{"formula": "ZrTiPt2Se6Te2", "sg": "Cm", "xc": "BEEF-vdW", "remark": "doubtful: it includes the strain energy of another functional's geometry", "ZrPtSe3Te–TiPtSe3Te mixing energy (P3m1 endmembers as reference) [meV atom⁻¹]": 2.435}